Computed values

Task: estimate the PBEsol result for Cr at infinite dilution in Ir2Si (Pnma, #62).
Answer: E_sol(Cr) -0.06 eV, Cr solution enthalpy at saturation 0.86 eV and V(cell with one Cr solute) − V(pristine cell) 0.0 Å³